{"compound": "AgGdSrSe2S", "space_group": "Cmcm, no. 63", "method": "r2SCAN+rVV10 shifted to the HSE06 gap", "index of refraction along a at a wavelength of 589 nm": 2.81, "real part of the refractive index for E ∥ b at 589 nm": 2.77, "n (E ∥ c, λ = 589 nm)": 2.74}
{"compound": "PbTlBr2Cl", "space_group": "Cmcm, no. 63", "method": "r2SCAN shifted to the HSE06 gap + SOC", "index of refraction along a at a wavelength of 589 nm": 2.49, "real part of the refractive index for E ∥ b at 589 nm": 2.40, "n (E ∥ c, λ = 589 nm)": 2.31}
{"compound": "RbFeNpN3", "space_group": "P-1", "method": "r2SCAN shifted to the HSE06 gap", "589 nm refractive index along an indicatrix axis inclined at 23° to a": 1.77, "n (λ = 589 nm, E at 35° to b)": 2.17, "n (λ = 589 nm, E at 53° to c)": 4.74}
{"compound": "KTl3Se2O6", "space_group": "C2/m, no. 12", "method": "r2SCAN shifted to the HSE06 gap", "n (λ = 589 nm, E at 5° to c)": 2.06, "principal refractive index at 589 nm (axis close to the bc-plane normal)": 2.14, "real part of the refractive index for E ∥ b at 589 nm": 2.17}
{"compound": "PaCrBi2O6", "space_group": "P1, no. 1", "method": "r2SCAN+U shifted to the HSE06 gap", "n (λ = 589 nm, E at 34° to b)": 2.39, "589 nm refractive index along an indicatrix axis inclined at 23° to a": 2.51, "n (λ = 589 nm, E at 36° to c)": 2.93}
{"compound": "scandium niobate", "space_group": "C2/m, no. 12", "method": "r2SCAN shifted to the HSE06 gap", "589 nm refractive index along an indicatrix axis inclined at 20° to a": 2.03, "real part of the refractive index for E ∥ b at 589 nm": 2.07, "n (λ = 589 nm, E at 37° to c)": 2.09}
{"compound": "GeVMoO6", "space_group": "Pc", "method": "r2SCAN+U shifted to the HSE06 gap", "principal refractive index at 589 nm (axis close to the bc-plane normal)": 1.16, "real part of the refractive index for E ∥ b at 589 nm": 1.59, "n (λ = 589 nm, E at 4° to c)": 2.52}
{"compound": "C9H12Cu2N8O3", "space_group": "P-1, no. 2", "method": "r2SCAN+rVV10 shifted to the HSE06 gap", "589 nm refractive index along an indicatrix axis inclined at 41° to a": 1.61, "n (λ = 589 nm, E at 54° to c)": 1.63, "n (λ = 589 nm, E at 50° to b)": 1.91}
{"compound": "Ga2Cu2Te3Se", "space_group": "C2, no. 5", "method": "r2SCAN+rVV10 shifted to the HSE06 gap", "n (λ = 589 nm, E at 47° to c)": 3.74, "real part of the refractive index for E ∥ b at 589 nm": 3.80, "589 nm refractive index along an indicatrix axis inclined at 21° to a": 3.91}
{"compound": "Ba2LaWO6", "space_group": "C2/m", "method": "r2SCAN+U shifted to the HSE06 gap", "589 nm refractive index along an indicatrix axis inclined at 22° to a": 2.24, "n (λ = 589 nm, E at 44° to b)": 2.32, "n (λ = 589 nm, E at 46° to c)": 2.34}
{"compound": "Rb3InI6O18", "space_group": "P-1, no. 2", "method": "r2SCAN shifted to the HSE06 gap", "n (λ = 589 nm, E at 51° to b)": 1.89, "589 nm refractive index along an indicatrix axis inclined at 39° to a": 1.98, "n (λ = 589 nm, E at 3° to c)": 2.01}
{"compound": "Cs4Y3NpTe8", "space_group": "R-3m", "method": "r2SCAN+rVV10 shifted to the HSE06 gap", "ordinary index no at 589 nm (E ⊥ c)": 2.83, "n (E ∥ c, λ = 589 nm)": 2.56}